Simulation summary

Compound & System & Functional & Remark & Total electron-impact ionization cross section at 100 eV [Å²] & Total electron-impact ionization cross section at 200 eV [Å²] & Total electron-impact ionization cross section at 500 eV [Å²] & Total electron-impact ionization cross section at 1000 eV [Å²] \\
\hline
gaseous ClO & name: chlorine monoxide & binary-encounter-Bethe (BEB) theory on G0W0 levels//ωB97X-D3(BJ) & not checked against measurements & 4.61 & 3.82 & 2.31 & 1.42 \\
gaseous SbCl5 & name: antimony pentachloride & binary-encounter-Bethe (BEB) theory on G0W0 levels//ωB97X-D3(BJ) & not checked against measurements & 19.4 & 14.9 & 8.43 & 5.03 \\
gaseous Fe(OAc)3 & name: tris(acetato)iron & binary-encounter-Bethe (BEB) theory on G0W0 levels//ωB97X-D3(BJ) & not checked against measurements & 26.3 & 22.5 & 14.1 & 8.77 \\
gaseous MoO2Cl(OEt) & name: chloro(ethoxo)dioxomolybdenum & binary-encounter-Bethe (BEB) theory on G0W0 levels//ωB97X-D3(BJ) & not checked against measurements & 17.4 & 14.4 & 8.76 & 5.38 \\
gaseous Ge(OH)2 & name: dihydroxogermanium & binary-encounter-Bethe (BEB) theory on G0W0 levels//ωB97X-D3(BJ) & not checked against measurements & 7.25 & 5.93 & 3.57 & 2.19 \\
gaseous AsCl2(SH) & name: dichloro(sulfanyl)arsine & binary-encounter-Bethe (BEB) theory on G0W0 levels//ωB97X-D3(BJ) & not checked against measurements & 14.0 & 10.5 & 5.87 & 3.49 \\
gaseous Si(OH)2(OEt)2 & name: diethoxydihydroxysilane & binary-encounter-Bethe (BEB) theory on G0W0 levels//ωB97X-D3(BJ) & not checked against measurements & 21.3 & 17.5 & 10.6 & 6.47 \\
gaseous SiCl(OSiH3) & name: chloro(siloxo)silicon & binary-encounter-Bethe (BEB) theory on G0W0 levels//ωB97X-D3(BJ) & not checked against measurements & 11.7 & 9.04 & 5.18 & 3.10 \\
gaseous GeCl2 & name: germanium dichloride & binary-encounter-Bethe (BEB) theory on G0W0 levels//ωB97X-D3(BJ) & not checked against measurements & 9.87 & 7.40 & 4.14 & 2.46 \\
gaseous PH3 & name: phosphine & binary-encounter-Bethe (BEB) theory on G0W0 levels//ωB97X-D3(BJ) & not checked against measurements & 4.65 & 3.42 & 1.89 & 1.12 \\
gaseous BiBr3 & name: bismuth tribromide & binary-encounter-Bethe (BEB) theory on G0W0 levels//ωB97X-D3(BJ) & not checked against measurements & 16.2 & 11.9 & 6.53 & 3.85 \\
gaseous TaF5(PMe3) & name: pentafluoro(trimethylphosphine)tantalum & binary-encounter-Bethe (BEB) theory on G0W0 levels//ωB97X-D3(BJ) & not checked against measurements & 21.7 & 18.5 & 11.6 & 7.20 \\
gaseous RuHCl2 & name: dichlorohydridoruthenium & binary-encounter-Bethe (BEB) theory on G0W0 levels//ωB97X-D3(BJ) & not checked against measurements & 12.4 & 9.79 & 5.73 & 3.47 \\
gaseous IrCl3(OH) & name: trichloro(hydroxo)iridium & binary-encounter-Bethe (BEB) theory on G0W0 levels//ωB97X-D3(BJ) & not checked against measurements & 17.3 & 13.8 & 8.11 & 4.92 \\
gaseous ZrH2Cl2 & name: dichlorodihydridozirconium & binary-encounter-Bethe (BEB) theory on G0W0 levels//ωB97X-D3(BJ) & not checked against measurements & 11.6 & 8.90 & 5.10 & 3.06 \\
gaseous HfCl3(acac) & name: (acetylacetonato)trichlorohafnium & binary-encounter-Bethe (BEB) theory on G0W0 levels//ωB97X-D3(BJ) & not checked against measurements & 28.6 & 22.8 & 13.4 & 8.11 \\
gaseous SiH3(OSiMe3) & name: (trimethylsiloxy)silane & binary-encounter-Bethe (BEB) theory on G0W0 levels//ωB97X-D3(BJ) & not checked against measurements & 17.8 & 13.9 & 8.03 & 4.83 \\
gaseous SiCl3(OMe) & name: trichloro(methoxy)silane & binary-encounter-Bethe (BEB) theory on G0W0 levels//ωB97X-D3(BJ) & not checked against measurements & 16.3 & 12.9 & 7.47 & 4.51 \\